r2SCAN+rVV10 predicts that monoclinic Cs2Na2NpSe4 (C2/m) has an E_f of -1.46 eV/atom.

r2SCAN+rVV10 gives orthorhombic AsP2Rb2 (Fmmm) an E_f of -0.54 eV/atom.

r2SCAN gives orthorhombic CoFeTi6 (Amm2) an E_f of -0.07 eV/atom.

r2SCAN+rVV10 gives orthorhombic AuCs2MnS4 (Amm2) an E_f of -0.88 eV/atom.